crystal  symmetry  case  functional  remark  result
amorphous 1:1:2 indium-gallium-zinc oxide  -  O atom (neighbours Zn at 1.95 Å (which has 5 O), Zn at 1.99 Å (4 O), In at 2.10 Å (5 O), Zn at 2.12 Å (4 O)), melt-quench model no. 3, without defects, 1 eV smearing, energy calibration from the experimental ZnO peak position  LAK with a full core hole on r²SCAN geometries  such values missed their lab check; a learned potential made the glass  O K-edge onset energy (σ = 0.25 Mb) 531.96 eV; centroid energy of the O K-edge absorption spectrum between 528 and 548 eV 538.46 eV; oxygen K-edge absorption peak energy (1st of 3 peaks) 534.4 eV; E_peak (O K-edge XAS, 2nd of 3 peaks) 539.3 eV; O K-edge XAS peak energy E_peak (3rd of 3) 545.8 eV
α-silicon nitride  -  substitutional Pt on the Si site, Wyckoff position 6c, coordinated by 4 N at an average distance of 1.74 Å  DFT-r2SCAN  this charge state isn't settled  Bader charge of the Pt atom in charge state 0 1.10 e
gas-phase dissociation InHMe2⁺ → InMe2⁺ + H  -  -  ωB97M-V//ωB97X-D3(BJ)  not checked against measurements  E_diss at 0 K 0.49 eV
amorphous 2:2:1 indium-gallium-zinc oxide  -  In atom (bonded to 5 O; 3.30 Å from the defect) at interstitial H (charge -1; as H on metal; nearest metals Ga at 1.8 Å, In at 1.9 Å, Ga at 2.8 Å, In at 3.1 Å and In at 3.3 Å)  HSE06 on r²SCAN geometries  such values missed their lab check, which had only other elements; a learned potential made the glass; usually not the lowest form at this charge  indium-115 quadrupolar coupling C_Q 265 MHz
amorphous HfO2 with 6.7 OH/nm²  -  reaction [C2H3O2]* + Ru(tmm)(CO)3 → [C2H3O2]Ru(tmm)(CO)2* + CO (Ru(tmm)(CO)3 = tricarbonyl(trimethylenemethane)ruthenium) at a full inhibitor layer of acetic acid (bound by AcOH + OH* → C2H3O2* + H2O; 6.7 per nm²), 1.19 nm² surface unit cell  ωB97M-V//r²SCAN+rVV10  not checked against measurements; an unconfirmed saddle; one patch of a glass that a learned potential made  ETS − E(separated reactants) 1.19 eV; activation energy Ea referenced to the adsorbed state 1.89 eV
molybdenum disilicide  I4/mmm, No. 139  substitutional Pt on the Mo site, rich limits from the elemental reference phases or the onset of spontaneous vacancy formation, neglecting secondary compound phases  optB86b-vdW on r²SCAN geometries  not checked against measurements; may not be converged with the cell's size  solution energy of Pt under Mo-rich conditions, relative to bulk Pt 1.95 eV; solution energy of Pt under Si-rich conditions, relative to bulk Pt 0.57 eV
reaction Ru(Me-amd)* → Ru(CH3NC(CH3)NCH2)* + H* on Ru(0001)  -  Me-amd: N,N'-dimethylacetamidinate  rev-vdW-DF2  this method missed its lab check  reaction barrier measured from the adsorbed reactant 0.26 eV
interstitial H in amorphous In-Ga-Zn oxide (In:Ga:Zn = 1:3:6)  -  charge +1, as a hydroxyl whose O is bonded to Zn at 1.94 Å, Zn at 2.01 Å, Zn at 2.15 Å, with the next O 1.77 Å from H  DFT-r2SCAN  a learned potential made the glass; this method's wavenumbers just missed their lab check  O-H stretching frequency in the harmonic approximation 3162 cm-1; O–H bond length 0.994 angstrom; Bader net charge on hydrogen 0.62 e
bare amorphous InGaZnO4  -  C atom (bonded to H and 2 C) of intact adsorbed hexafluoroacetylacetone (enol), coverage 0.86 per nm²  HSE06 ΔSCF on r²SCAN+rVV10 geometries  not checked against measurements; one small patch, and a learned potential made the glass; at best metastable, as a reacted form is lower; a bond of the surface opens  C 1s core-electron binding energy shift (ΔCEBE) relative to C bonded to H and 2 C in the free Hhfac molecule -1.20 eV
a single H adatom on Cu(110)  -  -  transition-state theory on RPBE with r²SCAN+rVV10's prefactor  the same calculation in r2SCAN+rVV10 missed its lab check on barriers  jump rate per path along the easiest diffusion direction at 25 °C 7.5e+10 s⁻¹; jump rate per path along the easiest diffusion direction at 100 °C 2.2e+11 s⁻¹; jump rate per path along the easiest diffusion direction at 250 °C 7.7e+11 s⁻¹
HZO  Pc, No. 7  substitutional Si on the Hf site, ordered phase of the alloy, minimum-energy defect configuration at each q  DFT-HSE06  the supercell may bias an open shell's anisotropy; not checked against measurements  thermodynamic transition level ε(0/-1) relative to the valence band maximum at a hydrostatic volumetric strain of -1.5% 4.849 eV; thermodynamic transition level ε(0/-1) relative to the valence band maximum at a hydrostatic volumetric strain of +1.5% 4.991 eV; Fermi level above EV at which the stable charge state changes between 0 and -1, with -2% biaxial strain in the (001) plane 4.759 eV; Fermi level above EV at which the stable charge state changes between 0 and -1, with +2% biaxial strain in the (001) plane 5.058 eV; thermodynamic transition level ε(0/-1) relative to the valence band maximum, uniaxial stress along [100] giving -1% strain 4.856 eV; thermodynamic transition level ε(0/-1) relative to the valence band maximum, uniaxial stress along [100] giving +1% strain 4.991 eV
ion-pair process e⁻ + YCl3(C2H4) → [YCl3]⁻ + [C2H4]⁺ + e⁻ (gas phase)  -  -  CCSD(T)//ωB97X-D3(BJ)  not checked against measurements  0 K thermochemical limit for the reaction 9.73 eV
Ca-doped rocksalt ZnO with 33.3% of the cation sites substituted  -  zero external stress, random alloy modelled by one Zn32Ca16O48 SQS  r²SCAN+rVV10  -  average Bader charge per Zn atom 1.29 e; average Bader charge per Ca atom 1.52 e; average Bader charge per O atom -1.37 e
amorphous SiO2/monolayer MoS2 stack  -  Si atom (bonded to 4 O at 1.61 to 1.64 Å; 1.9 Å into the amorphous SiO2 from the interface) in a stack  HSE06 ΔSCF on HSE06+D3(BJ) geometries  atoms' shifts narrowly missed their lab check; one small model of the interface; the frozen core made Si's shifts 12% too large in test molecules  Si 2p CLS vs. mean BE inside a-SiO2 -0.39 eV
SiO2(101) (α-cristobalite, OSiMe3: 2.4 nm⁻², OH: 2.4 nm⁻²)  -  C atom (in CH2O2; bonded to H and 2 O, and to C of the surface) of reacted HCOOH (turned into C2H5O2 (with CH3 from the slab, on Si)), adsorbed at a surface density of 0.61 × 10¹⁴ per cm²  PBEsol ΔSCF on r²SCAN+rVV10 geometries  its lab check passed, but had no case like this; one of several forms of this termination; other products may be lower  EB(C 1s) (adsorbate-free surface E_vac = 0, calibrated to one experimental line) 292.83 eV
gaseous Co(OMe)2  -  name: dimethoxocobalt  B2GP-PLYP-D3(BJ)//ωB97X-D3(BJ)  not checked against measurements; spin-contaminated  adiabatic electron affinity Eea 1.02 eV; negative-ion vertical detachment energy 1.41 eV
the reaction CH3N(C)CH2CH2N(CH)CH3* → CH3N(C)CH2CH2N(C)CH3* + H* on Al/Co-terminated CoAl(110)  -  -  harmonic transition-state theory on r²SCAN+rVV10//rev-vdW-DF2  the same calculation in rev-vdW-DF2 missed its lab check on barriers; no saddle was found on the path; the slab's lower magnetic state isn't used  base-10 logarithm of the per-site reverse rate constant in s⁻¹ at 300 °C and unit coverages 2.1
indium gallium oxide (amorphous, 1 In per 1 Ga)  -  O atom (bonded to 3 Ga; 1.45 Å from the defect) at an O vacancy (charge +2; the missing O was bonded to 1 In and 2 Ga; nearest metals Ga at 1.7 Å, Ga at 1.8 Å, In at 2.1 Å, Ga at 3.0 Å and Ga at 3.2 Å)  DFT-r2SCAN  such values missed their lab check; a learned potential made the glass  ¹⁷O C_Q 4.55 MHz; EFG tensor asymmetry 0.54
(2×1)-reconstructed Si(100) with OH/H-capped dimers (one of each per dimer), every OH on the same side of the row  -  etch step (*Si)2(*SiH)Si(OH) + HF(g) + H2O(g) → (*Si)2(*SiH)SiF + H2O(g) + H2O(g) (HF replacing OH, with H2O as the proton's relay), surface unit cell of 1.18 nm²  transition-state theory on ωB97M-V//r²SCAN+rVV10 with a CCSD(T) cluster correction  r2SCAN+rVV10 missed its lab check on barriers; a higher saddle may lie on the way; the products lie above the transition state  log10 of the kinetic constant in s⁻¹ for the adsorbed molecule passing over the barrier at 25 °C -3.4; log10 of the kinetic constant in s⁻¹ for the adsorbed molecule passing over the barrier at 250 °C 3.0; log10 of the kinetic constant in s⁻¹ for the adsorbed molecule passing over the barrier at 600 °C 6.3
(CH3)3CN on Mo(110)  -  1.12 nm² surface supercell  r²SCAN+rVV10//rev-vdW-DF2  not checked against measurements  average formation energy ΔE_form per adsorbed species at 0.9 adsorbates/nm², with gaseous CH4, NH3 and H2 as references 0.88 eV; average formation energy ΔE_form per adsorbed species at 1.8 adsorbates/nm², with gaseous CH4, NH3 and H2 as references 0.87 eV; average formation energy ΔE_form per adsorbed species at 2.7 adsorbates/nm², with gaseous CH4, NH3 and H2 as references 0.97 eV; average formation energy ΔE_form per adsorbed species at 3.6 adsorbates/nm², with gaseous CH4, NH3 and H2 as references 1.00 eV
gaseous HfCl4(thf)⁺  -  doublet, cation of: tetrachloro(tetrahydrofuran)hafnium  ωB97X-D3(BJ)  -  E_ZPE 3.395 eV
amorphous In2O3 (a-In2O3)  -  O atom (bonded to 3 In; 3.13 Å from the defect) at interstitial H (charge -1; as a hydroxyl; nearest metals In at 2.3 Å, In at 2.6 Å, In at 2.7 Å, In at 2.8 Å and In at 3.0 Å)  DFT-r2SCAN  such values missed their lab check; a learned potential made the glass; it may ionize in a larger cell; metals trap two of the electrons, and in HSE06 such forms are almost never as stable as charge +1; includes a lasting rearrangement of the glass  ¹⁷O C_Q 4.67 MHz; EFG tensor asymmetry 0.47
Hf in place of one Mo atom 0.6 Å below the Si-terminated Mo3Si(110) surface  -  -  rev-vdW-DF2  -  vertical position of Hf above the clean surface's outermost atoms -0.34 angstrom; shift of Hf from its lattice site 0.23 angstrom; shortest Hf–Si distance 2.67 angstrom; shortest Hf–Mo distance 2.70 angstrom; net charge on hafnium (Bader partitioning) 1.30 e; maximum displacement of the host atoms 0.12 angstrom
gas-phase dissociative electron attachment e⁻ + BH2(NEtMe) → BH2⁻ + NEtMe  -  -  B2GP-PLYP-D3(BJ)//ωB97X-D3(BJ)  not checked against measurements; a ground state's spin is unsure  0 K thermochemical limit for the reaction 5.41 eV